Calculated properties

When AgPd7Al [Imm2, #44] is calculated with EAM (force field), the transverse sound velocity vt of the polycrystalline aggregate is 2.000 km s⁻¹ and the ΘD (elastic) is 271.8 K.
We ran MACE-MPA-0 (machine-learned potential) on Hf3UN4 [Pm-3m, #221] and found that its transverse sound velocity vt of the polycrystalline aggregate is 2.692 km s⁻¹ and its ΘD (elastic) is 387.8 K.
When Rh4Co [R-3m] is calculated with PBEsol, the transverse sound velocity vt of the polycrystalline aggregate is 3.660 km s⁻¹ and the ΘD (elastic) is 514.9 K.
When HfTiRh6In4 [Amm2, #38] is calculated with MACE-MPA-0 (machine-learned potential), the transverse sound velocity vt of the polycrystalline aggregate is 1.680 km s⁻¹ and the ΘD (elastic) is 221.0 K.